Computed values

r2SCAN meta-GGA run on ScNi5Si2 (Immm) finished: Sc-3d N(EF) per eV per Sc atom = 0.46, Ni-3d N(EF) per eV per Ni atom = 0.49, Si-3p N(EF) per eV per Si atom = 0.27
r2SCAN+rVV10 run on orthorhombic ZnSrBaTe₃ (Pnma, no. 62) finished: EFG Vzz (Ba) = -2.08 ×10²¹ V/m², asymmetry parameter of the electric field gradient at Ba = 0.58, absolute value of the nuclear quadrupole coupling constant of barium = 11.9 MHz, frequency of the uppermost Ba NQR line = 6.25 MHz, EFG Vzz (Sr) = 2.60 ×10²¹ V/m², asymmetry parameter of the electric field gradient at Sr = 0.47
r2SCAN meta-GGA run on tetragonal Zn₄MgCa₂Si₃ (P4̄m2, no. 115) finished: imaginary part of the interband dielectric function at 3 eV = 21, imaginary part of the interband dielectric function at 5 eV = 6.6
r2SCAN meta-GGA run on orthorhombic IrRuGe₂ (Pmc2₁, no. 26) finished: calculated band gap in the presence of spin-orbit coupling = 0.00 eV
r2SCAN meta-GGA run on orthorhombic Ga₅PdCa₂ (Cmcm, no. 63) finished: wavelength of the dip in R(λ) = 410 nm, reflectivity at the dip = 56 %
r2SCAN meta-GGA run on triclinic Ag₇Te₆F₃₁ (P1, no. 1) finished: ΔE_hull = 5 meV atom⁻¹, cohesive energy = 3.31 eV per atom, ρ_calc = 5.37 g/cm^3, heat of formation with spin-orbit effects included = -1.909 eV per atom
r2SCAN meta-GGA run on Nb2VRu3 (P4/mmm) finished: real relative permittivity (n² − k²) at 633 nm = 5.9, optical dielectric constant (imaginary part, 633 nm) = 37
r2SCAN+rVV10 run on monoclinic InLaK₂Br₆ (P2₁/c, no. 14) finished: number of electrons in occupied 3p states per K atom = 6.0, centre of gravity of the occupied K 3p states with respect to the top of the valence band = -13.06 eV, number of electrons in occupied 5d states per La atom = 1.6, number of electrons in occupied 4f states per La atom = 0.2, centre of gravity of the occupied La 4f states with respect to the top of the valence band = -1.87 eV, number of electrons in occupied 5s states per In atom = 1.9